Calculated properties

formula	space group	case	theory	remark	result
gas-phase conversion of Ti(OH)3I to Ti(OH)4 via protonolysis by H2O with release of HI	-	-	transition-state theory with Eckart tunneling on CCSD(T)//ωB97X-D3(BJ)	the same calculation in ωB97M-V missed its lab check on rates; its basis overbinds saddles with such heavy atoms, so the barrier is probably too low	log10 of the rate constant in cm³ molecule⁻¹ s⁻¹ (100 °C, high-pressure limit) -16.6; log10 of the rate constant in cm³ molecule⁻¹ s⁻¹ (200 °C, high-pressure limit) -16.0; log10 of the rate constant in cm³ molecule⁻¹ s⁻¹ (300 °C, high-pressure limit) -15.6; log10 of the rate constant in cm³ molecule⁻¹ s⁻¹ (400 °C, high-pressure limit) -15.3
alpha-WB	I41/amd	-	r2SCAN+SOC	not checked against measurements	product ρλ of resistivity and mean free path (constant mean free path, along a) 9.63 ×10⁻¹⁶ Ω m²; product ρλ of resistivity and mean free path (constant mean free path, along c) 14.7 ×10⁻¹⁶ Ω m²; product ρλ of resistivity and mean free path (constant mean free path, averaged over directions) 10.9 ×10⁻¹⁶ Ω m²
bare (-111) surface of monoclinic ZrO2	-	reaction TiCl3* → TiCl2* + Cl* (further dissociation; following TiCl4 → TiCl3* + Cl*; the grafted Ti is bonded to two O of the surface), 1.33 nm² cell	r2SCAN+rVV10	-	Ti-Cl distance at the transition state (a bond that the reaction breaks) 2.51 Å; lower bound on the transition state's imaginary frequency 38 cm-1
3C-SiC	F-43m	O on C's site, charge +1, 1 unpaired electron	r2SCAN + T-matrix	not checked against measurements; the defect's scattering is probably a little low; a charged defect's resonance can depend on the cell's size; leaves out scattering by the defect's spin or reorientation	lowest resonant phonon-scattering frequency (sharp or broad, from the scattering phase shifts) 4.6 THz
gas-phase ligand-exchange reaction Ti(CH3)Br3 + Al(CH3)3 → Ti(CH3)2Br2 + Al(CH3)2Br	-	-	PBE0-D3(BJ)//ωB97X-D3(BJ)	not checked against measurements; a lower saddle may exist	transition-state enthalpy at 298 K (relative to the separated reactants, singlet path, step 1 of 2) -16.4 kJ/mol
amorphous In-Ga-Zn-O (In:Ga:Zn = 3:1:1)	-	In atom (bonded to 4 O at 2.02 to 2.12 Å), defect-free, quenched sample 7	r2SCAN with semicore states	such values missed their lab check, which had only other elements; a learned potential made the glass	quadrupole coupling C_Q of ¹¹⁵In -285 MHz
hydroxyl-terminated monoclinic HfO2 (-111) (terminal OH: 2.3 nm⁻², bridging OH: 2.3 nm⁻², H2O: 2.3 nm⁻²)	-	surface O atom (bonded to H and Hf, and to Sn of the adsorbate; level with the adsorbate-free surface's top heavy atom; one of 2 alike) beside reacted Sn(NMe2)4 (turned into C8H25N4Sn (with H from the slab, on Hf and O)), coverage 0.76 per nm²	r2SCAN ΔSCF on r2SCAN+rVV10 geometries	its lab check passed, but had no case like this; other products may be lower	core-level O 1s binding energy (from the vacuum level of the adsorbate-free surface, calibrated to one measured line) 536.48 eV; core-level O 1s binding-energy shift (relative to the substrate's own line) 1.74 eV; initial-state part of the O 1s shift (relative to the substrate's own line) 0.89 eV; final-state (screening) part of the O 1s shift (relative to the substrate's own line) 0.85 eV
pristine TiN(100)	-	ordered monolayer of the alcohol C10H5F17O (R-OH → RO* + ½ H2, R = 1H,1H,2H,2H-perfluorodecyl), 2.8 molecules per nm², 1 per cell	rev-vdW-DF2	this kind of calculation missed its lab check	monolayer thickness (from the uncoated surface's top atom to the molecules', not counting H) 12.1 Å
non-crystalline In2O3	-	O atom (bonded to 4 In at 2.08 to 2.36 Å), defect-free, quenched sample 5	r2SCAN with semicore states	such values missed their lab check; a learned potential made the glass	quadrupole coupling C_Q of ¹⁷O -3.33 MHz
bare α-Al2O3 (0001) slab	-	recoil ejection of Al from the surface, kick 50° from the outward normal at a random open azimuth to the Al atom, which has 3 Al-O bonds to the surface and is outermost, 1.37 nm² cell at 0 K, one trajectory after a recoil of 24.06 eV	r2SCAN molecular dynamics	-	magnetic moment within the Al's atomic spheres (at 6.42 fs) 0.00 μB; magnetic moment within the Al's atomic spheres (at 11.98 fs) 0.24 μB; magnetic moment within the Al's atomic spheres (at 18.84 fs) 0.16 μB; magnetic moment within the Al's atomic spheres (at 26.41 fs) 0.00 μB; magnetic moment within the Al's atomic spheres (at 35.58 fs) 0.00 μB; magnetic moment within the Al's atomic spheres (at 45.47 fs) 0.00 μB
low-density amorphous structure of InGaZnO4 at 4.75 grams per cubic centimetre	-	In atom (neighbours O at 2.06, 2.07, 2.13, 2.25, 2.28 and 2.31 Å; nearest metal Ga at 3.01 Å; 6.8 Å from the defect) at an O vacancy holding one H (charge 0; as H on metal; the missing O was bonded to 3 In; nearest metals In at 2.2 Å, In at 2.3 Å, In at 2.4 Å, Zn at 3.2 Å and In at 3.7 Å)	r2SCAN	not checked against measurements; a learned potential made the glass; it may ionize in a larger cell; this method's Ga and In couplings were 30 to 70% too small in two measured radicals; the isotropic part lacks core polarization; this form is never the stable one in HSE06	isotropic ¹¹⁵In hyperfine coupling 110 MHz; principal ¹¹⁵In hyperfine value (smallest in size) 109 MHz; principal ¹¹⁵In hyperfine value (middle in size) 109 MHz; principal ¹¹⁵In hyperfine value (largest in size) 112 MHz
polar orthorhombic (Pca21) HfO2 with Gd on 6.25% of the cation sites and compensating vacancies on 1.56% of the O sites	-	(001) film at 0% biaxial strain, one quasi-random Hf30Gd2O63 cell, lowest unconstrained path found for polarization reversal in 32 formula units	LDA	not checked against measurements; the path passes a structure below both polar states	switching barrier 33.8 meV per formula unit
OZn	-	O-site S (S_O), charge +1, spin 1/2, about C1 symmetry, nucleus: Zn with 3 O at 1.95 to 1.96 Å and 1 S at 2.27 Å, 2.27 Å from the atom with the most spin	DD-PBE0 on HSE06 geometries	this charge is never the stable one; not fully relaxed; probably depends on the cell's size; sensitive to the k-mesh; the isotropic part lacks core polarization	isotropic ⁶⁷Zn hyperfine coupling a -10.2 MHz; axial ⁶⁷Zn hyperfine coupling b (A∥ = a + 2b) -1.04 MHz
rutile O2Ti	-	Ti-site Zn (Zn_Ti)	r2SCAN	-	distance from the Zn atom to its nearest neighbour, O (charge 0) 1.97 Å; displacement of the Zn atom from the lattice site (charge 0) 0.19 Å
amorphous ternary oxide containing gallium and zinc in a mole ratio of 2 to 1	-	O atom (bonded to 3 Ga; 3.05 Å from the defect) at an O vacancy with one H 2.0 Å away (charge -1; as H on metal; the missing O was bonded to 2 Ga and 2 Zn; the metals nearest to the vacant site are Ga at 1.5 Å, Zn at 1.6 Å, Ga at 2.0 Å, Zn at 2.7 Å and Zn at 2.8 Å)	LAK on r2SCAN geometries	such values missed their lab check; a learned potential made the glass; metals trap two of the electrons	quadrupole coupling C_Q of ¹⁷O 5.47 MHz
ferroelectric LiNbO3	R3c	Li-site Pb (Pb_Li), with the pure elements as reservoirs	rev-vdW-DF2 with HSE06 band edges	not checked against measurements	formation energy with Fermi level in mid gap 3.14 eV; most stable charge with Fermi level in mid gap 1 e